Calculated properties

[HSE06] K3Sb2 (C2/c), (110) surface, 6.4 Å film: calculated smallest direct gap = 0.594 eV
[HSE06@PBE] antifluorite Mg2Ge (Fm-3m): calculated smallest direct gap = 1.723 eV; vs expt.: smallest direct gap 1.64 eV
[HSEsol] K2UO4 (I4/mmm), (001) surface, 13.2 Å film: calculated smallest direct gap = 4.151 eV
[MVS] (1 1 0) RuAsSe surface (P2_1/c), thickness t = 8.2 Å: calculated smallest direct gap = 0.422 eV
[PBEsol] (11-20) MgAcReO6 surface (P312), thickness t = 7.9 Å: calculated smallest direct gap = 1.145 eV
[HSE06] (1 1 0) Cs2SeCl6 surface (Fm-3m), thickness t = 7.3 Å: calculated smallest direct gap = 3.915 eV
[HISS] (0 1 0) PbSnSSe surface (Cm), thickness t = 10.6 Å: calculated smallest direct gap = 1.648 eV
[r2SCAN] (0 1 0) Ga3P2As surface (Cc), thickness t = 17.5 Å: calculated smallest direct gap = 1.627 eV
[HSE06] (1 1 0) Fr2TlAlF6 surface (Fm-3m), thickness t = 6.4 Å: calculated smallest direct gap = 6.074 eV
[TM] HRhS2 (Pmn2_1), two-dimensional crystal, layer count 1: calculated smallest direct gap = 0.889 eV
[PBEsol] BaScCuTe3 (P21/m), (110) surface, 7.6 Å film: calculated smallest direct gap = 1.044 eV
[PBEsol] (11-20) Ga5NP3As surface (R3m), thickness t = 5.6 Å: calculated smallest direct gap = 0.413 eV
[LDA] MgZnSi2O6 (C2/c), (110) surface, 12.9 Å film: calculated smallest direct gap = 3.294 eV
[PBEsol] (0 0 1) BaMgO2 surface (Pnma), thickness t = 12.0 Å: calculated smallest direct gap = 3.047 eV
[HISS] (1 1 0) ordered MgS0.5Se0.5 surface (I-42d), thickness t = 10.2 Å: calculated smallest direct gap = 4.350 eV
[N12-SX] Mo2S3Te (P2/m): calculated smallest direct gap = 1.748 eV
[LDA] ZnTe (R-3m): calculated smallest direct gap = 1.126 eV; vs expt.: ZnTe (zincblende, F-43m): band gap 2.3 eV
[GW (G0W0@PBE)] (0 1 0) CoPTe surface (Pca2_1), thickness t = 17.4 Å: calculated smallest direct gap = 0.899 eV
[r2SCAN] Pb2CdS3 (Immm): calculated smallest direct gap = 1.573 eV
[HISS] PdN2O6 (P2_1/c), two-dimensional crystal, layer count 2: calculated smallest direct gap = 4.772 eV, hole effective mass mh* harmonically averaged over directions = 2.526 mₑ
[HSE06+D3(BJ)] Pt3Sn2SeS9 (Cm): calculated smallest direct gap = 1.880 eV
[r²SCAN+rVV10] W2SnS5Te (Cm), two-dimensional crystal, layer count 1: calculated smallest direct gap = 0.680 eV
[HISS] MgAg2GeS4 (I-4), (100) surface, 8.5 Å film: calculated smallest direct gap = 3.056 eV
[PBEsol] (1 0 0) AgCd2AlS4 surface (I-42m), thickness t = 8.6 Å: calculated smallest direct gap = 1.622 eV